{"compound": "Cr3Sb(PO4)4", "space_group": "Pm", "method": "r2SCAN+U", "magnetic moment [μB/atom]": 0.4}
{"compound": "CsMg4BiSb2", "space_group": "P4/mmm", "method": "r2SCAN+rVV10", "minimum Mg–Sb interatomic distance [angstrom]": 2.82, "minimum Mg–Bi interatomic distance [angstrom]": 3.02, "minimum Cs–Sb interatomic distance [angstrom]": 4.09}
{"compound": "MgRuPdSn", "space_group": "F-43m", "method": "r2SCAN meta-GGA", "unscreened free-carrier plasma energy ħω_p [eV]": 4.69, "lowest plasmon excitation energy [eV]": 17.45, "−ε1/ε2 at 633 nm": 0.25, "solar absorptivity of the opaque material [%]": 45, "visible light transmittance of a 10 nm film [%]": 38, "⟨ε2^inter⟩ (800–2500 nm)": 27}
{"compound": "VGe2", "space_group": "Fddd", "method": "r2SCAN meta-GGA", "minimum V–Ge interatomic distance [angstrom]": 2.56}